Calculated properties

crystal & symmetry & functional & result \\
\hline
Hf₃Pt₄Si₄ & #71 & DFT-r2SCAN & bare plasma frequency ω_pl 1.65 eV; root-mean-square Fermi velocity 3.23 ×10⁵ m/s; bulk resistivity × electron mean free path 68.5 ×10⁻¹⁶ Ω m²; lowest Drude plasma frequency 1.40 eV; highest plasma frequency ω_p in any direction 1.87 eV; best-axis ρλ 60.3 ×10⁻¹⁶ Ω m² \\
K₃(CO₃)₂ & #58 & DFT-HSE06 & calculated single-spin-channel band gap 6.64 eV \\
Sc₂MgPd₄Al & #123 & DFT-r2SCAN & scandium 3d occupation number per atom 1.8; band center ε_3d − E_F of occupied Sc states -2.66 eV; palladium 4d occupation number per atom 9.4; band center ε_4d − E_F of occupied Pd states -3.59 eV; aluminum 3p occupation number per atom 2.5; band center ε_3p − E_F of occupied Al states -3.10 eV \\
YMg₁₁In & #12 & DFT-r2SCAN & mean atoms-in-molecules (AIM) charge on Y 1.34 e; mean atoms-in-molecules (AIM) charge on Mg 0.76 e; mean atoms-in-molecules (AIM) charge on In -4.80 e \\
Y₂Ti₂SiO₉ & #12 & DFT-r2SCAN & electron band mass 2.70 m_0 \\
Bi₂BrF₅ & #71 & DFT-r2SCAN & bismuth 6s occupation number per atom 1.9; occupied Bi 6s band center relative to the valence band maximum -8.01 eV; bismuth 6p occupation number per atom 1.0; occupied Bi 6p band center relative to the valence band maximum -4.31 eV; bromine 4p occupation number per atom 5.5; occupied Br 4p band center relative to the valence band maximum -0.54 eV \\
Co₂Pd₃ & #166 & DFT-r2SCAN & Co 3d partial density of states at the Fermi level per eV per Co atom 0.96; Pd 4d partial density of states at the Fermi level per eV per Pd atom 0.82 \\
ZnGeAsP & I212121 & DFT-r2SCAN & mean atoms-in-molecules (AIM) charge on Zn 0.62 e; mean atoms-in-molecules (AIM) charge on Ge 0.64 e; mean atoms-in-molecules (AIM) charge on As -0.55 e; mean atoms-in-molecules (AIM) charge on P -0.71 e \\
K₂EuBr₄ & #55 & r2SCAN+rVV10 shifted to the HSE06 gap & index of refraction along a at a wavelength of 589 nm 1.67; b-axis refractive index at 589 nm 1.67; refractive index n in the crystallographic c direction at λ = 589 nm 1.69 \\
Zn₂Si₂SbAs₃ & #5 & DFT-r2SCAN & elastic stiffness C11 130 GPa; elastic stiffness C12 50.0 GPa; elastic stiffness C13 33.5 GPa; elastic stiffness C22 112 GPa; elastic stiffness C23 49.6 GPa; elastic stiffness C33 128 GPa \\
NbFe₈Al₃ & #156 & DFT-r2SCAN & Nb magnetic moment -0.80 μ_B \\
Mg₆NiMnO₈ & #123 & r2SCAN+U & elastic stiffness C11 301 GPa; elastic stiffness C12 102 GPa; elastic stiffness C13 102 GPa; elastic stiffness C33 305 GPa; elastic stiffness C44 132 GPa; elastic stiffness C66 134 GPa \\